Computed values

crystal  space group  system  theory  remark  result
alpha-Al2O3  R-3c  Ca on Al's site next to Mg on Al's site, charge -1, spin 1/2, about C1 symmetry, nucleus: O with 2 Al at 1.85 to 1.92 Å, 1 Mg at 1.99 Å and 1 Ca at 2.12 Å, with the most spin  DFT-HSE06  -  ¹⁷O hyperfine coupling (Axx + Ayy + Azz)/3 -71.1 MHz; anisotropic part b of the ¹⁷O hyperfine interaction (A∥ = a_iso + 2b) -81.8 MHz; ¹⁷O NQCC -8.42 MHz; nuclear quadrupole coupling asymmetry η 0.57; site spin magnetisation (Voronoi-cell integration) 0.497 electrons; s-projected spin magnetization within the atom's PAW sphere 0.012 electrons
adsorbed SiH3N(CH3)2 → adsorbed SiH2N(CH3)2 + adsorbed H on Co/Si-terminated CoSi(100) bearing 0.6 iPr-dad ligands per nm²  -  1.56 nm² cell, iPr-dad: 1,4-diisopropyl-1,4-diazabutadiene  harmonic transition-state theory on rev-vdW-DF2  this method missed its lab check on clean surfaces' barriers; may be too fast, as any rise to the separated fragments isn't counted  base-10 logarithm of the reaction probability per incident gas molecule at 300 °C, if not blocked by the layer 0.0
hafnium oxide  Pca21  nearest-neighbor N(O)–Sc(Hf) pair, global-minimum configuration found for each charge state  DFT-HSE06  its two charges lie on unlike sites or axes; not checked against measurements  double donor level (+/2+) above Ev 1.95 eV; d(ET − EV)/dp, +2/+1 level 5 meV/GPa; d(EC − ET)/dp, +2/+1 level 4 meV/GPa
the reaction TaBr* → Ta* + Br* on Al-terminated Al3Ta(110) precovered with 17.9 Ta per nm²  -  1.4 nm² cell  r2SCAN+rVV10//rev-vdW-DF2  this method puts whole depositions too far uphill  energy of reaction with all species adsorbed separately -0.22 eV
InGaZnO4 (amorphous, quench rate = 3 K/ps)  -  Ga atom (bonded to 5 O; to 4 O without the defect; 3.65 Å from the defect) at an O vacancy with one H 3.7 Å away (charge -1; as H on metal; the missing O was bonded to 1 In, 1 Ga and 2 Zn; the metals nearest to the vacant site are Ga at 1.2 Å, Ga at 1.7 Å, Ga at 2.8 Å, Zn at 3.0 Å and In at 3.3 Å)  DFT-r2SCAN  such values missed their lab check; a learned potential made the glass; it may ionize in a larger cell; metals trap two of the electrons, and in HSE06 such forms are almost never as stable as charge +1  C_Q(⁷¹Ga) 17.8 MHz; asymmetry parameter of the nuclear quadrupole interaction 0.53
As vacancy in the interface region of Al2O3 on As-terminated In0.5Ga0.5As(001)  -  1.1 Å into the In0.5Ga0.5As from interface 1, the upper As-terminated (001) face of In0.5Ga0.5As against Al2O3, at a site bonded to 1 Al + 1 Ga + 1 In  DFT-HSE06  one site in one model; one charge is only metastable; not converged with the cell's size; this method missed its lab check  +2/+1 CTL referenced to the VBM of amorphous Al2O3 3.86 eV; (+2/+1) charge transition level below the CBM of amorphous Al2O3 1.58 eV
perovskite SrTiO3 with 2 Bi for Sr and 2 Sc for Ti in 8 formula units  -  one quasi-random cell, stress-free, space group Cc, pseudocubic axes a ≤ b ≤ c, single domain at 0 K and fixed strain  DFT-PBEsol  the same calculation in r2SCAN+rVV10 missed its lab check; seems to include a switch that may be irreversible; the cell is polar, so this may be a frozen ferroelectric's response; omits the quantum motion that keeps real SrTiO3 non-polar  differential permittivity along a averaged over fields from −1 to +1 MV/cm 299; induced polarization along the a axis at 1 MV/cm for the stiffer field polarity 6.26 μC/cm²; capacitive energy density at an a-axis electric field of 1 MV/cm with the stiffer polarity 2.98 J/cm³; electric-field-induced polarisation at 1 MV/cm along the softer of the ±a directions 46.54 μC/cm²; energy storage density (ESD) at 1 MV/cm in the softer of the ±a directions 3.97 J/cm³
amorphous indium-gallium oxide (1:1 In:Ga)  -  O atom (of a hydroxyl; neighbours Ga at 2.06 Å (which has 5 O), In at 2.24 Å (4 O), In at 2.30 Å (5 O); H at 0.977 Å; 0.98 Å from the defect) at interstitial H (charge -1; as a hydroxyl; nearest metals Ga at 2.6 Å, In at 2.7 Å, In at 2.9 Å, In at 2.9 Å and Ga at 2.9 Å)  DFT-r2SCAN  not checked against measurements; a learned potential made the glass; metals trap two of the electrons, and in HSE06 such forms are almost never as stable as charge +1; without the cell's charged background, about 0.2 eV higher per unit of positive charge; with the core hole its sign may differ  O 1s binding energy shift in the initial-state approximation, relative to the O mean in the pristine film 0.75 eV; O 1s binding energy shift without final-state effects, relative to the same atom in the absence of the defect 0.88 eV